Simulation summary

[DFT-r2SCAN] cubic Ti2NbAl (Fm-3m): computed band gap = 0.0 eV
[DFT-r2SCAN] hexagonal Sr3MnN3 (P6_3/m): formation energy = -0.9 eV/atom
[DFT-HSE06] orthorhombic KWO2N (Pmc2_1): computed band gap = 2.5 eV
[r²SCAN+rVV10] cubic Cs2WBr6 (Fm-3m): largest atomic moment = 1.29 μB, magnetisation = 0.00 T
[DFT-HSE06] trigonal PdTi3S6 (P31m): computed band gap = 0.5 eV
[r²SCAN+rVV10] hexagonal NaH (P6_3/mmc): net magnetic moment = 0.0 μB/atom
[DFT-r2SCAN] tetragonal YbRh2B2C (I4/mmm): largest atomic moment = 0.43 μB, magnetisation = 0.00 T, size of the spin polarisation at Fermi level = 0.0 %, lead of parallel spins over the best other order = -12 meV per magnetic atom
[r²SCAN+rVV10] LaAu5 (P6/mmm): density = 14.99 g/cm³, cohesive energy = 4.36 eV/atom, states at Fermi level = 0.41 per eV per atom
[r²SCAN+rVV10] kaolinite Al2Si2O5(OH)4: net magnetic moment = 0.0 μB/atom
[r²SCAN+rVV10, harmonic] rhombohedral NaSnP (R3m): lowest optical phonon at Γ (negative if imaginary) by r2SCAN = 103 cm⁻¹, highest phonon at Γ without the LO shift by r2SCAN = 314 cm⁻¹, lowest phonon among the waves that double the cell (negative if imaginary) by r2SCAN = 18 cm⁻¹, most imaginary phonon (negative, or 0 if there is none) by r2SCAN = 0 cm⁻¹, top of the phonon spectrum by r2SCAN = 327 cm⁻¹, mean phonon frequency by r2SCAN = 163 cm⁻¹
[r²SCAN's bands fitted to HSE06's (with spin-orbit coupling)] trigonal Cs3Nb2Cl15 (P321), temperature: 300, bands: hse06, doping: 19: band gap of the bands used, in HSE06 with spin-orbit coupling, negative for an overlap = 2.41 eV
[r²SCAN+rVV10] trigonal NaCu4S4 (P-3m1): formation energy = -0.5 eV/atom
[DFT-r2SCAN] Dy2CuP2 (P63/mmc): volume = 19 Å³/atom
[DFT-HSE06] orthorhombic Ca3PN (Pnma): formation energy = -1.1 eV/atom
[DFT-HSE06] Rb2H(OH) (Cm): computed band gap = 4.8 eV
[r²SCAN+rVV10] Na4In2PbSn (Pmmm): least plasma energy over polarisations = 5.47 eV